{"formula": "WSbAsSe2", "sg": "Pca21, #29", "xc": "HSE06+D3", "net magnetic moment μ [μ_B/atom]": 0.00}
{"formula": "Hf2In2N", "sg": "R-3m, #166", "xc": "DFT (r2SCAN)", "net magnetic moment μ [μ_B/atom]": 0.00}
{"formula": "Zr6Ni7Sn6", "sg": "P-4m2, #115", "xc": "DFT (r2SCAN)", "net magnetic moment μ [μ_B/atom]": 0.00}
{"formula": "SbTeSe", "sg": "C2/m, #12", "xc": "r2SCAN+rVV10", "net magnetic moment μ [μ_B/atom]": 0.00}
{"formula": "CaPtSiO5", "sg": "Pbam, #55", "xc": "DFT (r2SCAN)", "net magnetic moment μ [μ_B/atom]": 0.00}
{"formula": "Li2MnTiO4", "sg": "Imma, #74", "xc": "r2SCAN+U", "net magnetic moment μ [μ_B/atom]": 0.00}
{"formula": "MgNi2Ge2", "sg": "P-3m1, #164", "xc": "hybrid DFT (HSE06)", "net magnetic moment μ [μ_B/atom]": 0.00}
{"formula": "Ca24HgSn3O32", "sg": "Pm-3m", "xc": "r2SCANh", "remark": "the magnetic order is undecided", "net magnetic moment μ [μ_B/atom]": 0.03}